At the LAK with a full core hole on r²SCAN geometries level, an O atom (of a hydroxyl; neighbours Ga at 1.98 Å (which has 5 O), Zn at 2.04 Å (5 O), Ga at 2.26 Å (5 O); H at 0.967 Å; 0.97 Å from the defect) at interstitial H (charge +1; as a hydroxyl; nearest metals Zn at 2.4 Å, Ga at 2.6 Å, Ga at 2.6 Å, In at 3.1 Å and Zn at 3.2 Å) in amorphous InGaZnO4 of low density (5.53 g/cm³) (remark: such values missed their lab check; a learned potential made the glass) shows a shift of the onset of the O K-edge absorption (relative to the same atom without the defect) of 0.89 eV and a shift of the centroid of the O K-edge absorption (relative to the same atom without the defect) of 0.69 eV.